First-principles data

HfSiN2 (P4/mmm) was studied in WC, where its E_f equals -0.67 eV/atom.
2H-SiGe was studied in GFN1-xTB (tight binding), where its lowest optical-branch frequency at the BZ center (negative for an imaginary mode) equals 62.54 cm-1.